Calculated properties

NiAl (space group Pm-3m, no. 221), isolated [110] wire in vacuum, 0.94 nm in diameter,, wire stoichiometry Al12Ni12, 24 atoms in the 1D unit cell / PBEsol on rescaled r²SCAN geometries (remark: not checked against measurements) / energy per atom relative to the bulk crystal at 0 K: 0.713 eV per atom / effective surface energy γ_eff at 0 K (excess energy per nominal area): 2.29 J/m^2
TaP (space group I4_1md, no. 109), isolated [110] wire in vacuum, 1.24 nm in diameter,, wire stoichiometry Ta18P18, 36 atoms in the 1D unit cell / RPBE on rescaled r²SCAN geometries (remark: not checked against measurements; partly reconstructed from the ideal cut) / energy per atom relative to the bulk crystal at 0 K: 0.542 eV per atom / effective surface energy γ_eff at 0 K (excess energy per nominal area): 1.68 J/m^2
Al3Sc (space group Pm-3m, no. 221), isolated [111] wire in vacuum, 0.78 nm in diameter,, wire stoichiometry Al15Sc5, 20 atoms in the 1D unit cell / RPBE on rescaled r²SCAN geometries (remark: not checked against measurements; run without spin, though it may be magnetic) / energy per atom relative to the bulk crystal at 0 K: 0.796 eV per atom / effective surface energy γ_eff at 0 K (excess energy per nominal area): 1.43 J/m^2
TiSi2 (space group Fddd, no. 70), isolated [010] wire in vacuum, 0.81 nm in diameter,, axes chosen so that a < b < c, 30-atom Ti10Si20 repeat unit / DFT-r2SCAN (remark: not checked against measurements; partly reconstructed from the ideal cut; magnetic here, unlike the bulk, perhaps spuriously) / energy per atom relative to the bulk crystal at 0 K: 0.822 eV per atom / effective surface energy γ_eff at 0 K (excess energy per nominal area): 1.90 J/m^2